Calculated properties

At the r2SCAN level, Ag2 Al1 In1 Te4 (I-4, no. 82) shows a calculated smallest valence-to-conduction band separation at the same k-point of 1.07 eV.
At the r2SCAN with the gap of HSE06, with independent particles level, zinc cyanamide (I-42d, no. 122) shows a n_max at 1310 nm of 2.15.
At the r2SCAN level, the (11-22) surface plane of Be1 Cu4 Nd1 (P-6m2, no. 187) shows an E_surf of 1.49 J/m².
According to r2SCAN+rVV10, Sc3In2Se6 (C2/m) has a G of 29 GPa and a modulus of elasticity in tension of 72 GPa.
According to r2SCANh, NaInSn2 (P212121) has an atomic volume of 29.7 Å³/atom.
At the r2SCAN level, Bi2 Ca1 Se4 (Pm, no. 6) (ISPIN = 1) shows a ΔHf of -0.93 eV atom⁻¹.
According to r2SCAN, B1 Cu2 In1 S4 (I-4, no. 82) has a ΔHf of -0.52 eV atom⁻¹.
According to r2SCAN+rVV10, Al2 C1 Te1 (I-42d, no. 122) has a bulk elastic modulus of 98 GPa.
At the r2SCAN+rVV10 level, SrTeO4 (Pbcn) shows a net magnetization of 0.00 μB/atom.
According to r2SCAN, O1 Sc5 (C2/c, no. 15) (remark: the magnetic order is undecided) has a net magnetization of 0.13 μB/atom.
According to linear response in PBEsol, with spin-orbit coupling, Nb3Se2 (I4/mmm) has a λ with SOC of 0.37.
According to r2SCAN, CsGaS3 (P21/c) (remark: without LO-TO splitting) has a maximum zone-center phonon frequency (no LO-TO splitting) of 491 cm^-1.
According to r2SCAN, the (100) surface plane of Hf5 N2 (C2/c, no. 15) has an E_surf of 2.31 J/m².
At the r2SCAN level, the (10-11) surface of LaRh6Ge4 (P-6m2) shows an E_surf of 1.73 J/m².
At the HSE06 level, ordered Ga0.2Al0.8Sb (R3m, no. 160) shows a calculated smallest valence-to-conduction band separation at the same k-point of 1.33 eV, a bandgap calculated with spin–orbit coupling (SOC) of 1.11 eV, a density of 4.46 g/cm^3 and a ΔE vs. competing phases of 1 meV per atom. In the lab, Ga0.2Al0.8Sb (alloy, F-43m) shows a band gap of 1.49 eV (300 K, cast ingot, p-type 8.6e17 to 2.8e18 cm-3, optical).
According to r2SCAN, Lu2 O5 Zr1 (C2/m, no. 12) has a highest Γ-point phonon frequency without LO–TO splitting of 693 cm^-1, a differential Raman cross-section per unit volume of the most intense peak between 120 and 400 cm⁻¹ of 37.6 10⁻⁹ per cm and steradian, a peak area of the strongest Raman mode in the 120–400 cm⁻¹ region normalized to the area of the entire spectrum of 7 % and a total Raman scattering efficiency in the 120–400 cm⁻¹ range (excluding LO modes) of 200.9 10⁻⁹ per cm and steradian.
At the r2SCAN level, the (101) surface plane of Cd2 S4 Si1 (I-42m, no. 121) shows an ionization energy of 6.57 eV.
According to r2SCAN, RaSi2O5 (C2/c) has an atomic volume of 16.0 Å³/atom.
According to AMSET without the carriers' screening of phonons (r2SCAN's bands fitted to HSE06's, with spin-orbit coupling), MgCd2S3 (Imm2) has a polar optical phonon (POP) fraction of intrinsic hole scattering at 600 K of 92 %, a p-type power factor anisotropy at 600 K (AMSET, best-axis peak over worst-axis value at the same doping) of 1.3, a maximum p-type power factor along the best axis at 600 K from AMSET of 13.8 μW/(cm K²), an AMSET-predicted p-type electrical conductivity at a carrier density of 10¹⁹ cm⁻³ and T = 600 K of 7 S/cm and a hole mobility at p = 10¹⁹ cm⁻³ and 600 K (AMSET) of 4 cm²/Vs.
At the r2SCAN level, ordered Sc0.25Al0.75N (Cm, no. 8) shows an ε∞ of 4.81, a frequency of the lowest-lying optic mode at the zone centre of 203 cm^-1 and a highest zone-centre phonon wavenumber with the longitudinal-optical (LO) correction of 871 cm^-1.
According to r2SCAN, SmInS3 (Pmc21) has an atomic volume of 23.3 Å³/atom.
According to r2SCAN, the (021) surface plane of Ca3 Cd1 O4 (Pmmn, no. 59) has an E_surf of 0.84 J/m².
According to HSE06, on the structure from r2SCAN+U, of the electrons alone, at long wavelengths, O7 Sr1 V3 (Pmmn, no. 59) has a refractive index n of 1.870 and an optical birefringence of 0.035.
According to strained cells' levels (r2SCAN, without spin-orbit coupling), In5 P3 S3 (Pmm2, no. 25) has a CBM deformation potential E_def of 2.8 eV.
According to Boltzmann equation in the hybrid HSE06, Ba6 O8 Zr1 (Fm-3m, no. 225) has a fractional contribution of the wave-like channel to κph at T = 300 K (BTE, HSE06 force constants) of 24.28 %, a lattice thermal conductivity anisotropy ratio κ_max/κ_min at 300 K (BTE, HSE06) of 1.00, a lattice contribution to the thermal conductivity at 300 K, minimized over direction (Boltzmann equation, HSE06 hybrid functional) of 1.67 W m⁻¹ K⁻¹, a mean phonon Γ/ω (HSE06, 300 K) of 6.7 % and an average lattice thermal conductivity at 300 K (HSE06) of 1.67 W m⁻¹ K⁻¹.
According to Boltzmann equation in the hybrid HSE06, CuGaSeS (I212121) has a fractional contribution of the wave-like channel to κph at T = 300 K (BTE, HSE06 force constants) of 2.00 %, a lattice thermal conductivity anisotropy ratio κ_max/κ_min at 300 K (BTE, HSE06) of 1.08, a lattice contribution to the thermal conductivity at 300 K, minimized over direction (Boltzmann equation, HSE06 hybrid functional) of 6.32 W m⁻¹ K⁻¹, an average fractional linewidth Γ/ω at T = 300 K from the HSE06 phonon BTE of 2.90 % and an average lattice thermal conductivity at 300 K (HSE06) of 6.6 W m⁻¹ K⁻¹.
At the r2SCAN+U level, In2 Mo1 O6 (P4_2/mnm, no. 136) shows an atomic volume of 12.3 Å³/atom.
According to r2SCAN, the (120) surface plane of B4 Mo3 Ti3 (Amm2, no. 38) has an E_surf of 3.30 J/m².
At the r2SCAN level, Mn1 Ru1 Sn1 (C2/m, no. 12) (remark: the magnetic order is undecided) shows a net magnetization of 0.74 μB/atom.
According to r2SCAN+rVV10, ZnInGaO4 (R3m) has a ΔHf of -1.93 eV atom⁻¹.
At the r2SCAN level, the (010) surface plane of Ge1 Li2 Se3 (Cmc2_1, no. 36) shows an E_surf of 0.29 J/m².
At the r2SCAN+rVV10 level, BaCu2O2 (I41/amd) shows a bulk elastic modulus of 80 GPa.